Computed values

HSE12s gives the (110) facet of cesium peroxide (CsO) in Cmce (8.0 Å film) an ionization potential of 2.76 eV. r2SCAN+D3(BJ) predicts that an atomically thin sheet of BiCu in Pmma (2 layers) (remark: doubtful) has a vacuum work function of 3.87 eV. PET-OMat-S (machine-learned potential) gives Cr substituting for Mo in Mo2Si in I4/mcm (1 in 16) an energy of substitution of 0.42 eV. PET-OMat-S (machine-learned potential) gives In2Rh3Mg in P-3m1 a single-crystal elastic constant C44 of 64.42 GPa, a Poisson's ratio (Hill) of 0.283, an aggregate compressional wave velocity V_P of 4.953 km/s, a transverse elastic wave velocity in the polycrystal of 2.726 km/s and a Debye temperature from elastic wave velocities of 356.4 K. r2SCAN predicts that CuNi2Ru in P4/mmm has a near-Fermi-level density of states (DOS, window half-width ≈ 0.2 eV) of 1.136 states/eV per atom and an average Fermi velocity of 2.587 10⁵ m/s. LDA predicts that the point defect V_Ni[0] in NiMgSi in I4/mmm (30-atom cell) has a near-Fermi-level density of states (DOS, window half-width ≈ 0.4 eV) of 0.445 states/eV per atom. HSE12 predicts that the (101) facet of Sr2SbBr in I41/amd (5.8 Å film) (remark: doubtful: it includes the strain energy of another functional's geometry) has a γ_surf of 0.36 J m-2. PET-MAD-S 1.6 (machine-learned potential) gives the point defect C_Zn[0] in ZnAuNb4C2 in P-6m2 (32-atom cell, from the pure elements) an E_form of 2.64 eV. PBEsol predicts that the (110) facet of B2 PtSc (9.2 Å film) has a γ_surf of 1.27 J m-2. PBEsol gives the (110) facet of TaZrHf2Si2 in Fmm2 (6.7 Å film) a vacuum work function of 3.58 eV. HSE06 gives GaAl3Ca4O10 in Cm a calculated VBM–CBM gap of 4.82 eV. r2SCAN+D3(BJ) predicts that the point defect Br_S in MoSTe in Pnma (1 in 8) has a cell length a of 13.90 Å, a b of 3.348 Å, a length of lattice vector c of 5.757 Å, a mean distance between the dopant and its 3 nearest neighbours of 2.600 Å and a change in average atomic volume of 0.712 %. r2SCAN predicts that the (100) facet of AlRh2Mg2 in P4/mbm (9.4 Å film) has a near-Fermi-level density of states (DOS, window half-width ≈ 0.2 eV) of 0.414 states/eV per atom. N12 gives Pt2Ge in P31m a near-Fermi-level density of states (DOS, window half-width ≈ 0.4 eV) of 0.248 states/eV per atom. HISS predicts that the (010) surface of RbAu2PSe4 in I222 (12.0 Å film) has an E_vac − E_CBM of 3.18 eV. HSE06 predicts that the (100) facet of InAu3Sb2 in I4/mmm (5.9 Å film) has a vacuum work function of 4.51 eV. r2SCAN+SOC gives the point defect V_N[0] in Zr5Ge3N in P63/mcm (36-atom cell) a near-Fermi-level density of states (DOS, window half-width ≈ 0.4 eV) of 0.450 states/eV per atom. PBEsol gives Fe3C-type Pt3Si a mean atomic volume of 14.6 Å³ per atom. BLYP predicts that the (11-20) facet of CrRbF6 in R-3 (7.5 Å film) has an E_vac − E_CBM of 6.94 eV. rev-vdW-DF2 gives Ga substituting for Zn in ilmenite-type ZnTiO3 in R-3 (1 in 8) a net μ_spin per cell of 0.998 μ_B and a largest single-site spin moment (m_max) of 0.126 μ_B. r2SCAN predicts that Ga2CuTe4 in P-42m has a cell length a of 5.755 Å and a length of lattice vector c of 6.241 Å. PBEsol gives CoTi3Hf3Sb2 in P-62m a near-Fermi-level density of states (DOS, window half-width ≈ 0.4 eV) of 0.844 states/eV per atom, a G_VRH of 69.46 GPa, a polycrystalline Young's modulus (Hill) of 177.3 GPa, a single-crystal elastic constant C11 of 231.0 GPa, a single-crystal elastic constant C12 of 106.5 GPa and a single-crystal elastic constant C13 of 81.07 GPa. r2SCAN predicts that the point defect Mg_Sr[0] in MgSr3P in Pm-3m (40-atom cell) has a near-Fermi-level density of states (DOS, window half-width ≈ 0.4 eV) of 0.796 states/eV per atom. PBEsol+SOC predicts that Ni3Rh in Pm-3m has a near-Fermi-level density of states (DOS, window half-width ≈ 0.2 eV) of 1.740 states/eV per atom, a largest single-site spin moment (m_max) of 0.629 μ_B and a magnitude of the largest atomic orbital magnetic moment of 0.048 μ_B.